Computed values

Crystal  Case  Method  Remark  ΔETS relative to the clean surface (gas-phase reference for both) [eV]
the reaction HCOOH* → CHOH* + O* on Ru(10-15) precovered with 1.8 (Cp) per nm²  1.69 nm² cell  optB88-vdW//rev-vdW-DF2  the same calculation in rev-vdW-DF2 missed its lab check on clean surfaces' barriers; the clean surface was searched harder than the layer; the clean surface's cell may differ in width  0.11
HCOOH* → COOH* + H* on Ir(111) at a MeCp precoverage of 1.9 nm⁻²  simulation cell of 1.61 nm² in the surface plane  RPBE//rev-vdW-DF2  the clean surface's cell may differ in width  0.10
the reaction CH3OH* → CH2OH* + H* on Rh(111) precovered with 11.9 F per nm²  1.01 nm² cell  rev-vdW-DF2  this method missed its lab check on clean surfaces' barriers; the barrier may be too high, as the path starts above the reactants' lowest state; only an estimate, as no saddle converged; it binds differently on the clean surface  0.07
HI* dissociation into H* and I* on F-covered Mo(110) (10.7 F atoms nm⁻²)  simulation cell of 1.12 nm² in the surface plane  rev-vdW-DF2  this method missed its lab check on clean surfaces' barriers; the layer has a lower arrangement that the search missed; the layer rearranges into a higher form than its reference, and a lower one may exist; the saddle is mainly another motion than the bond's breaking; the clean surface's value is doubtful; the top lies below the separated reactants or products  0.27